monoclinic ZrNiCu2 [P21/c]; DFT-r2SCAN; crystal density 8.36 g cm⁻³; E_compound − E_competing phases 6 meV per atom; energy of cohesion 4.80 eV per atom; electronic DOS g(E_F) 0.53 per eV per atom
triclinic Ca4TiO5 [P1]; r²SCAN+U; crystal density 3.62 g cm⁻³; E_compound − E_competing phases 65 meV per atom
cubic Fe10AlB3 [Fm-3m]; DFT-r2SCAN; incompressibility 185 GPa
trigonal Zn2Ti3O8(11-24) surface [P3]; DFT-r2SCAN; γ_surf 0.84 J m-2